Compound  Space group  System  Method  Result  expt.
SrLaMn2O6  I4/mmm  -  r2SCAN  largest atom-resolved magnetic moment 2.96 μ_B; magnetization 0.72 T; absolute spin polarisation at the Fermi level 100 %; E(lowest non-FM order) − E(FM) 16 meV per magnetic atom  -
CuTaW2S6  P63/mcm  -  PBE  D_calc 7.67 g/cc; E_hull (compound itself excluded from the hull) 61 meV per atom; cohesive energy Ec 5.45 eV/atom  -
CaMn3Fe3GeP3  P-6m2  -  PBE  net magnetization 0.84 Bohr magnetons per atom  -
Ba3Rh2CuAs3  P-62m  -  r2SCAN  D_calc 6.60 g/cc; cohesive energy Ec 4.15 eV/atom; D(EF) 0.90 per eV per atom  -
CsThBrCl4  Pnma  -  PBEsol, harmonic  lowest non-acoustic phonon frequency at Γ using the PBEsol functional (negative values denote imaginary modes) -17 cm-1; PBEsol wavenumber of the highest mode at q = 0 with no LO-TO correction 290 cm-1; lowest phonon frequency at cell-doubling q-points (PBEsol, negative if imaginary) -15 cm-1; PBEsol minimum phonon frequency ω_min (negative if imaginary, otherwise set to 0) -17 cm-1; maximum phonon frequency (PBEsol) 311 cm-1  -
La3SnS3  C2  -  r²SCAN+rVV10  elastic bulk modulus 67 GPa; G-modulus 32 GPa; modulus of elasticity 83 GPa  -
KBaNbO4  C2/m  compare: mixture  LDA  volume in the local-density approximation 17.28 Å^3/atom; E_f (LDA) -2.895 eV/atom  -
Na2La2SnSe5  C2/m  -  r²SCAN+rVV10  E_hull (compound itself excluded from the hull) 15 meV per atom  -
Li2TiN2  P-3m1  -  an optimally tuned hybrid (PBE-based)  theoretical smallest vertical gap minus fundamental gap at the optimally tuned hybrid level 0.66 eV; tuned short-range exact-exchange mixing parameter 14.4 %; ⟨r²⟩ − ⟨r⟩² of the Wannier function used for tuning 1.77 Å²  -
Th3Ni3As4  I-43d  -  HSE06  theoretical energy band gap 1.42 eV  -
PbBr2  P4/nmm  -  r²SCAN+rVV10  formation enthalpy -0.97 eV/atom  PbBr2 (Pnma): formation enthalpy = -277.4 kJ/mol (298 K)
EuBe2N2  I4/mcm  -  r2SCAN  D_calc 5.76 g/cc; E_hull (compound itself excluded from the hull) -85 meV per atom; cohesive energy Ec 5.12 eV/atom; D(EF) 0.09 per eV per atom  -